Simulation summary

[HSE06@PBE] rock-salt rubidium chloride, pressure: 4.5 GPa: calculated direct gap E_g,dir = 6.827 eV; vs measured: RbCl (rocksalt, Fm-3m) at ambient pressure: band gap = 8.2 eV (80 K, direct, Γ15(3/2)-Γ1 interband threshold, optical absorption)
[PBE+D3(BJ)] P-aurous bromide: calculated direct gap E_g,dir = 1.522 eV